the gas-phase dissociative ionization e⁻ + Cu(nacnac)(SMe2) → Cu(nacnac) + Me2S⁺ + 2 e⁻, nacnac: N,N'-dimethyl-2,4-pentanediiminato by B2GP-PLYP-D3(BJ)//ωB97X-D3(BJ) (remark: not checked against measurements) => thermochemical onset at 0 K 9.55 eV
hydroxylated (001) face of anatase-phase TiO2 bearing 4.7 terminal OH groups per square nanometer, N atom (in C6H18N3Zr; bonded to 2 C and Zr, and to Ti of the surface; one of 2 alike) of the adsorbed product of the step O-H* + Zr(NMe2)4 → O-Zr(NMe2)3* + HNMe2, 0.78 nm⁻² coverage by r2SCAN ΔSCF on r2SCAN+rVV10 geometries (remark: its lab check passed, but had no case like this; the real surface's full reconstruction is left out; the product may have lower forms) => N 1s BE (vs. E_vac of the adsorbate-free surface, one-point calibration to experiment) 403.44 eV
zinc blende ZnS (space group F-43m), I_S center by DD-RSH-CAM => I–Zn nearest-neighbour bond length for charge +1 2.68 Å, distance of the I atom from the lattice site, charge +1 0.01 Å
ZrSiO4 (space group I41/amd), Y on Zr's site, net spin 2 μB at charge +1 and 1 μB at charge 0 by DD-r2SCAN (remark: such values missed their lab check) => vertical PL energy, conduction band electron captured by the defect at q = +1 5.50 eV, vertical photoionization energy for hole emission from charge state +1 2.18 eV
single Ag adatom on 3% biaxially tensile-strained W(110) by r2SCAN+rVV10 (remark: not checked against measurements) => hopping diffusion barrier E_hop along the lowest-barrier direction 0.226 eV
A-type lanthanum(III) oxide, Sc_La center, charge -1, spin 1/2, about Cs symmetry, nucleus: La with 7 O at 2.34 to 2.84 Å, with the most spin by PBEsol on HSE06 geometries (remark: the cell is far too small for this state) => net unpaired spin inside the atomic Voronoi polyhedron 0.087 electrons
SiO2/4H-SiC(11-20) stack, Si atom (bonded to 3 C at 1.88 Å and 1 Si at 2.15 Å; bonded to the added Si; 6.8 Å into the 4H-SiC from the interface) at Si on C's site (charge 0; 6.8 Å into the 4H-SiC from the interface) in a stack by HSE06 ΔSCF (remark: atoms' shifts narrowly missed their lab check; one small model of the interface; the frozen core made Si's shifts 12% too large in test molecules) => Si 2p core-level shift (CLS) referenced to the same atom in the defect-free cell -0.72 eV
iodine-doped 2H-WS2 (P63/mmc) at a doping level of 7.7×10²⁰ atoms/cm³ (2.08% S-site substitution), neutral dopants periodically arranged in the layered bulk, cell fixed to the undoped r2SCAN+rVV10 one, spin-orbit interaction omitted by TASK on r2SCAN+rVV10 geometries (remark: not checked against measurements; its carriers are neither clearly free nor bound) => energy of the conduction valley at 0.25 along K→H above the CBM, undoped host 0.022 eV, change on doping of the conduction-band valley energy at 0.25 from K to H relative to E_C 0.140 eV
bare α-quartz SiO2(0001), closed by siloxane bridges, reaction ZrCl4 → ZrCl3* + Cl* (dissociative adsorption), 1.44 nm² cell by r2SCAN+rVV10 (remark: not checked against measurements; another bond may react more easily; may be largely strain) => ΔE from reactants at infinite separation to product 3.47 eV
BN (boron nitride) (space group F-43m), migration of the chromium interstitial, path: the lowest for long-range travel, charge 0 by r²SCAN (remark: not checked against measurements) => lowest principal value of the migration dipole tensor, P_saddle − ⟨P_ground⟩ with the ground state averaged over its orientations (positive when it dilates the lattice) -29.1 eV, middle eigenvalue of ΔP = P_saddle − ⟨P_ground state⟩, with ⟨ ⟩ the average over orientations (positive for lattice expansion) 3.8 eV, ΔP_max, largest principal elastic dipole of the transition state after subtracting the orientation-averaged ground-state dipole (positive for dilatation of the crystal) 44.6 eV
reaction Rh(MeCp)(chd)* → Rh(cyclo[C(CH2)CHCHCHCH])(chd)* + H* on Rh(211) precovered with 7.3 CO per nm², 1.78 nm² cell, chd: 1,3-cyclohexadiene by RPBE//rev-vdW-DF2 (remark: the barrier may be too high, as the path starts above the reactants' lowest state; the reactant is unbound in this method, so this means little) => E_TS − E_IS, with the adsorbed reactant as initial state 0.66 eV
o-hafnium dioxide (space group Pca21), W_Hf center, q = -3, S = 1/2, approximately C1 symmetry by r2SCAN on HSE06 geometries (remark: the electron may be partly the host's own) => total net spin on hafnium atoms 0.00 electrons, total net spin on oxygen atoms 0.19 electrons, total net spin on tungsten atoms 0.81 electrons
one adsorbed Cl atom on the bare (100) surface of ZrN by r2SCAN+rVV10 (remark: not checked against measurements; the program warned about an electronic state) => E_ads (vs. isolated atom, negative = bound) -4.916 eV
theta-Al2O3 (space group C2/m), vacancy of Al next to interstitial H, charge 0, spin 1, on the Al site with 4 O at a mean 1.77 Å, about C1 symmetry, nucleus: O with 3 Al at 1.80 to 1.94 Å, 3.05 Å from the atom with the most spin by r2SCAN on HSE06 geometries (remark: in a test radical the isotropic part was over 25% off the all-electron value) => isotropic part of the ¹⁷O hyperfine tensor -36.1 MHz, ¹⁷O anisotropic hfi parameter (A∥ − a)/2 -38.9 MHz
gas-phase dissociation GaH2(SMe)⁺ → GaH2 + SMe⁺ (rearranged) by ωB97M-V//ωB97X-D3(BJ) (remark: not checked against measurements) => energy of dissociation at 0 K 2.53 eV
Zn2SnO4 (space group P4122), Mg on Zn's site, on the 4a site with 6 O neighbours at a mean 2.13 Å by r²SCAN => magnesium Bader net charge at a total defect charge of 0 1.75 e